ωB97M-V/SMD//B3LYP-D4 run on the aqueous cleavage of the Si-C bond of SiF3-CH3 (a cluster model of a low-k organosilicate) by OH⁻, 2 further explicit waters, etchant at 1 mol/L, associative path (remark: this method missed its lab check) finished: gas-phase electronic part of the Gibbs energy barrier at 25 °C = 166.9 kJ/mol, continuum solvation part of the Gibbs energy barrier at 25 °C = -18.9 kJ/mol, zero-point part of the Gibbs energy barrier at 25 °C = -11.2 kJ/mol, thermal enthalpy part of the Gibbs energy barrier at 25 °C = -3.2 kJ/mol, entropic (-TΔS) part of the Gibbs energy barrier at 25 °C = 8.3 kJ/mol
HSE run on hydrogen interstitial (H_i) in amorphous InGaZnO4 (remark: a learned potential made the glass; not checked against measurements; the RPA puts such levels lower in energy; some of its traps are shallow in r2SCAN, and may ionise in a larger cell) finished: standard deviation over sites of the transition level (+1/-1) = 0.21 eV, standard deviation over sites of the transition level (+1/-1, after any downhill hop at each charge) = 0.20 eV
transition-state theory on r²SCAN+rVV10 run on bare tungsten(110), reaction [C2H5O]* + HfCp2Me2 → Me* + [C2H5O]Hf(C5H5)2Me (HfCp2Me2 = bis(cyclopentadienyl)dimethylhafnium) at a full inhibitor layer of ethanol (bound by EtOH → C2H5O* + ½ H2; 6.7 per nm²), less one molecule per cell,, 10 Pa gas pressure, 1.48 nm² cell (remark: not checked against measurements; the reference layer relaxed to a lower form; the separated products may be too high; with estimated vibrations) finished: Arrhenius activation energy of desorption of the gaseous product (250 °C) = 1.11 eV, log10 of the prefactor of desorption of the gaseous product in s⁻¹ (250 °C) = 21.3, log10 of the rate constant of desorption of the gaseous product in s⁻¹ (250 °C) = 10.6
HSE06 on r²SCAN geometries run on an extra Y atom in amorphous Si3N4, mean over cells' lowest sites (remark: not checked against measurements; a learned potential made the glass; the guest binds to a flaw of the glass in some cells) finished: transition level above valence band (+3/+1) = 1.50 eV
r²SCAN+rVV10 run on substrate-free (-201) film of beta-Ga2O3 (C2/m) made up of 6 cationic layers, indexed on a 12.2 × 3.0 × 5.8 Å cell, 2×1 cell, with 1 × (3 O replaced by 2 N) on each face per 45 Å² cell (remark: the same calculation in HSE06 missed its lab check; the k-mesh can miss a band edge) finished: ionisation energy (from the bulk band edge, mean of both faces) = 7.54 eV
HSE06//r²SCAN+rVV10 run on initially bare Si0.5Ge0.5(100), with buckled dimers (p(2×2)), after adsorbing 16.3 F per nm², 1.23 nm² supercell (remark: a rebuilt layer, which a real surface needn't reach; one random arrangement of the alloy; r2SCAN+rVV10 missed its lab check on level shifts) finished: shift of the vacuum level from the unmodified surface (against the potential deep in the slab) = 1.33 eV
GGA-PBEsol run on Ti_Zr substitutional defect in the TiN(001)/m-ZrO2(010)/TiN(001) heterostructure with 5.5 O/nm² in excess, in m-ZrO2, 3.1 Å from the outermost atomic plane of the electrode at interface 1, coordinated by 7 O, 9.2×10¹³ cm⁻² (remark: one site in one model; another form of the defect shifts it differently; only its sign was checked against measurements) finished: shift of the electron barrier (positive if the effective work function rises) = -0.04 eV
r²SCAN on r²SCAN+rVV10 geometries run on free-standing (001) slab of polar orthorhombic (Pca21) ZrO2 with 6 cation layers, polar axis c, with 2 × (O added as a peroxide) on each face per 27 Å² cell, faces named by its polarization as cut (remark: not checked against measurements; the film left that phase as it relaxed, and what it became depends on the search; rough, as the bare film leaves this phase) finished: energy change from the bare film (per O added as a peroxide, taking up O2, negative if favorable) = 0.187 eV
PBE0-D3(BJ) run on gas-phase reaction Al(acac)I2 → Al(CH3C(O)CHC(CH2)O)I2 + H, acac: acetylacetonate (remark: not checked against measurements) finished: reaction enthalpy at 298 K = 376.9 kJ/mol, reaction entropy at 298 K and 1 bar = 117 J/(mol K)
HSE run on Sr2Pb3 (space group P4/mbm), r2SCAN structure finished: ballistic conductance per area (across the (001) plane) = 0.266 ×10¹⁵ S/m², ballistic conductance per area (across the (100) plane) = 0.345 ×10¹⁵ S/m², ballistic conductance per area (across the (110) plane) = 0.324 ×10¹⁵ S/m², ballistic conductance per area (across the (101) plane) = 0.345 ×10¹⁵ S/m², ballistic conductance per area (across the (111) plane) = 0.354 ×10¹⁵ S/m²
ωB97M-V//PBE0-D3(BJ) run on the gas-phase reaction Co(EtCp)2 → Co + [CH3][CH2][C]1[CH][CH][CH]([CH]2[CH][CH][CH][C]2[CH2][CH3])[CH]1 (remark: not checked against measurements; a ground state's spin is unsure) finished: reaction enthalpy at 298 K = 378.4 kJ/mol
r²SCAN+rVV10 run on layered hexagonal (held flat) GaN with Zn on 8.33% of the cation sites and Nb on 4.17% of the cation sites, stress-free, one quasi-random Ga42Zn4Nb2N48 cell (remark: not checked against measurements) finished: lattice constant a = 3.316 Å, lattice constant c = 4.728 Å
LDA run on t-Hf0.5Zr0.5O2 (space group P42/nmc) with 12.5% W on the cation sublattice and 6.25% compensating cation vacancies per cation site, fully relaxed, single Zr14Hf12W4O64 SQS (remark: the same calculation in r2SCAN+rVV10 missed its lab check; the tetragonal cell is distorted, and is tetragonal only on average) finished: mean static permittivity (at fixed strain) = 28.6, lowest principal static permittivity (at fixed strain) = 25.9, middle principal static permittivity (at fixed strain) = 29.9, highest principal static permittivity (at fixed strain) = 30.1
harmonic transition-state theory on RPBE//rev-vdW-DF2 run on CH3C(N)NC(CH2)CH2(ads) → CH2C(CH2)N(ads) + CH3CN(ads) on Cu(111) finished: log10 of the forward rate constant in s⁻¹ (200 °C) = -0.1, log10 of the forward rate constant in s⁻¹ (300 °C) = 2.3, log10 of the forward rate constant in s⁻¹ (400 °C) = 4.0, log10 of the backward rate constant in s⁻¹ (300 °C, per site at unit coverages) = 7.5
r²SCAN-D4//ωB97X-D3(BJ) run on the gas-phase dissociative ionization e⁻ + ZnEt(CF3) → ZnEt⁺ + CF3 + 2 e⁻ (remark: not checked against measurements) finished: thermochemical threshold energy at 0 K = 10.02 eV
rev-vdW-DF2 run on CH(O)CHCHCHCHCH ring adsorbed on Ru(10-11) finished: net Bader charge on the adsorbate = -0.91 e, work function change on adsorption (one adsorbate per 0.93 nm²) = -0.93 eV, highest harmonic wavenumber of the adsorbate = 3072 cm-1
LDA run on polar Pca2₁ HfO2 with cation-site fractions of 12.5% La and 12.5% Nb, fully relaxed, single Hf24La4Nb4O64 SQS (remark: not checked against measurements) finished: Hill bulk modulus = 196 GPa, Hill shear modulus = 96 GPa
HSE run on rhombohedral antimony tritelluride, Ge dopant on a Sb site (Ge_Sb) finished: distance from the Ge atom to its nearest neighbour, Te (charge -1) = 2.88 Å, displacement of the Ge atom from the lattice site (charge -1) = 0.01 Å
HSE run on cubic Y2O3 (space group Ia-3), N on O's site next to interstitial H, in its lowest form at each charge (remark: the pair may not be bound; not checked against measurements) finished: relaxation volume (charge +3, Fermi level at the valence band top) = 10.3 Å³, relaxation volume (charge +3, Fermi level at the conduction band bottom) = 24.2 Å³
optB88-vdW//r²SCAN+rVV10 run on bare molybdenum(110), reaction Mo(NMe2)4 → Mo(NMe2)3* + NMe2* (Mo(NMe2)4 = tetrakis(dimethylamido)molybdenum) at a full inhibitor layer of acetylacetone (enol) (bound by Hacac → C5H7O2* + ½ H2; 3.3 per nm²), less one molecule per cell,, surface cell area 1.54 nm² (remark: not checked against measurements; a product has no bond to the surface, and might desorb) finished: reaction energy (from the separated reactants to the adsorbed products) = -0.08 eV
PBEsol (partly with r²SCAN force constants) + T-matrix and Boltzmann transport run on 4H-carborundum (space group P63mc, No. 186), Ga dopant on a C site (Ga_C), hexagonal C position in the 4H lattice, charge q = +2, 3 unpaired e⁻, free-carrier scattering omitted, defects at 1E20/cm3 (remark: the same calculation in r2SCAN missed its lab check on dopants that give free carriers; the defect's scattering is probably a little low; leaves out scattering by the defect's spin or reorientation; from a small supercell, whose images affect the defect strongly) finished: mean phonon-defect scattering rate from the force-constant change alone (2 THz) = 0.37 ns⁻¹, mean phonon-defect scattering rate from the force-constant change alone (3 THz) = 1.9 ns⁻¹, mean phonon-defect scattering rate from the force-constant change alone (4 THz) = 7.3 ns⁻¹, mean phonon-defect scattering rate from the force-constant change alone (6 THz) = 220 ns⁻¹, mean phonon-defect scattering rate from the force-constant change alone (8 THz) = 140 ns⁻¹, mean phonon-defect scattering rate from the force-constant change alone (12 THz) = 110 ns⁻¹
scalar-relativistic MP2 run on an isolated pair of neutral Mo and Tc atoms, lowest electronic state found, classical scattering by the repulsive part of the potential, by centre-of-mass energy (remark: not checked against measurements; less sure, as one determinant describes the pair poorly; far from CCSD(T), as second order isn't enough) finished: momentum-transfer cross section (at 100 eV) = 4.32 Å², momentum-transfer cross section (at 300 eV) = 2.96 Å², momentum-transfer cross section (at 1000 eV) = 1.75 Å², momentum-transfer cross section (at 3000 eV) = 0.931 Å²
r²SCAN+rVV10 run on amorphous TiO2 surface with an OH density of 4.1 nm⁻², reaction MoCl5 → MoCl4* + Cl* at a full inhibitor layer of acetic acid (bound by AcOH + OH* → C2H3O2* + H2O; 4.1 per nm²), surface cell area 1.46 nm² (remark: one patch of a glass that a learned potential made) finished: Bader charge of the reacting Ti atom at the transition state = 2.25 e, Bader charge of the reacting O atom at the transition state = -1.00 e, Bader charge of the reacting Mo atom at the transition state = 2.23 e, Bader charge of the reacting Cl atom at the transition state = -0.57 e
HSE06 (partly with r²SCAN force constants) + T-matrix and Boltzmann transport run on cubic BAs (space group F-43m), O on As's site, charge +1, O relaxed off the site, no free-carrier scattering, 1e20 defects/cm³ (remark: the same calculation in r2SCAN missed its lab check on dopants that give free carriers; from a small supercell, whose images affect the defect strongly) finished: lattice thermal conductivity at 300 K (with only the defect's mass change) = 247 W/(m K), lattice thermal conductivity at 300 K (with only the defect's force-constant change) = 104 W/(m K)
transition-state theory on rev-vdW-DF2//r²SCAN+rVV10 run on a-Si3N4 with an areal density of 4.3 per nm² for NH2 and 4.3 per nm² for NH, Mo(C6H6)2 adsorbed on a full inhibitor layer of acetic acid (bound by AcOH + NH2* → C2H3O2* + NH3; 4.3 per nm²), 10 Pa gas pressure, 1.16 nm² cell (remark: not checked against measurements; a structure isn't fully relaxed; one patch of a glass that a learned potential made; the slab has a lower form; with estimated vibrations) finished: log10 of the equilibrium fractional coverage by the intact molecule, ignoring reactions (250 °C) = -7.3
r²SCAN run on amorphous In-Ga-Zn oxide (In:Ga:Zn = 4:2:3), O atom (neighbours Ga at 1.86 Å (which has 3 O), In at 2.10 Å (5 O), In at 2.32 Å (5 O), In at 2.54 Å (6 O); 2.24 Å from the defect) at an O vacancy (charge +1; the missing O was bonded to 2 In and 1 Ga; nearest metals Ga at 1.7 Å, In at 2.0 Å, In at 2.1 Å, In at 3.1 Å and Ga at 3.2 Å) (remark: a learned potential made the glass; this form is never the stable one in HSE06) finished: net s spin on the atom (in its PAW sphere) = 0.008 electrons, net p spin on the atom (in its PAW sphere) = 0.045 electrons
r²SCAN+rVV10 run on antipolar orthorhombic HfO2 (Pbca) with 6.25 cat.% Y, 3.12 cat.% Ce and charge-compensating oxygen vacancies (1.56% of O sites), fully relaxed, single Hf29Y2CeO63 SQS finished: effective coordination number of Y = 6.9, mean bond length of Y = 2.273 Å, effective coordination number of Hf = 6.7, mean bond length of Hf = 2.132 Å, effective coordination number of Ce = 6.5, mean bond length of Ce = 2.275 Å
one-shot HSE06 on r²SCAN+rVV10 orbitals and geometries run on T-phase (P42/nmc) HfO2 (001) film with 6 layers of metal ions and vacuum on both sides, Miller indices referred to a 3.6 × 3.6 × 5.2 Å cell, 1 HCl adsorbed per 25 Å² surface cell on each side (remark: not checked against measurements) finished: energy of the crystal that it was cut from relative to the bulk monoclinic (P21/c) phase = 155.5 meV per cation
r²SCAN run on a-In-Zn-O (cation ratio In:Zn = 1:1), O atom (bonded to 4 In; 2.80 Å from the defect) at interstitial H (charge -1; as H on metal; nearest metals Zn at 1.8 Å, In at 1.9 Å, Zn at 2.0 Å, Zn at 3.0 Å and In at 3.1 Å) (remark: not checked against measurements; a learned potential made the glass; it may ionize in a larger cell; usually not the lowest form at this charge; without the cell's charged background, about 0.2 eV higher per unit of positive charge; with the core hole its sign may differ) finished: initial-state O 1s binding-energy shift (relative to its element's mean in the defect-free film) = -0.33 eV, initial-state O 1s binding-energy shift (relative to the same atom without the defect) = -0.17 eV
r²SCAN run on Al0.67Sc0.33N in the flat-layer P6_3/mmc-type hexagonal structure (planarity imposed), 16.7% of cation sites occupied by B, wz (0001) in-plane lattice, ε∥ = +2%, 1 SQS, Al24Sc16B8N48 (remark: not checked against measurements) finished: energy relative to the wurtzite film = 210.5 meV per formula unit
harmonic transition-state theory on RPBE//rev-vdW-DF2 run on surface reaction cyclo[CH2CH2CH2CH2CH](ads) → cyclo[CH2CH2CH2CHCH](ads) + H(ads) on NiSi(111) with mixed Ni/Si termination finished: log10 of the forward rate constant in s⁻¹ (200 °C) = -1.1, log10 of the forward rate constant in s⁻¹ (300 °C) = 1.4, log10 of the forward rate constant in s⁻¹ (400 °C) = 3.1, log10 of the backward rate constant in s⁻¹ (300 °C, per site at unit coverages) = 1.0
r²SCAN-D4//PBE0-D3(BJ) run on gas-phase reaction PtCpMe3 → PtMe3 + Cp (remark: not checked against measurements) finished: bond dissociation enthalpy at 298 K = 281.7 kJ/mol